PBEsol on HSE06 geometries predicts that the (C_O–La_Al) defect complex in alpha-alumina (charge +1, spin 1/2, about C1 symmetry, nucleus: La with 9 O at 2.16 to 2.99 Å and 1 C at 2.38 Å, part of the defect, 2.38 Å from the atom with the most spin) (remark: this charge is never the stable one; the isotropic part lacks core polarization) has a ¹³⁹La Fermi contact hyperfine coupling of -19.1 MHz and a lanthanum-139 axial hyperfine parameter b (with A∥ = a + 2b) of 16.8 MHz.

r2SCAN+rVV10 on r2SCAN geometries gives the recoil ejection of Pd from the surface of bare Pd(111) (kick along the outward normal to the Pd atom, which has 9 Pd-Pd bonds to the surface and is outermost, 0.79 nm² cell at 0 K) (remark: the same calculation in r2SCAN missed its lab check on differences between elements' cohesive energies; r2SCAN probably overstates the slab's magnetism) an E_removal (neutral Pd to infinite separation, unrelaxed) of 5.61 eV.

r2SCAN meta-GGA predicts that interstitial Ge in amorphous AlN (EF − E_VBM = Eg/2) (remark: not checked against measurements; a learned potential made the glass; no lower charge was tried) has a stable charge state q of 0.00 e.

DD-PBE0 on HSE06 geometries gives a Pd_Ga center in beta-gallium oxide (charge -1, spin 1, on the Ga site with 6 O at a mean 2.00 Å, about Cs symmetry, nucleus: Ga with 6 O at 1.89 to 2.09 Å, 3.06 Å from the atom with the most spin, mean of 2 alike) (remark: the isotropic part lacks core polarization) an isotropic hyperfine parameter a(⁶⁹Ga) of -11.1 MHz and an anisotropic part (A∥ − a_iso)/2 of the ⁶⁹Ga hyperfine interaction of -0.32 MHz.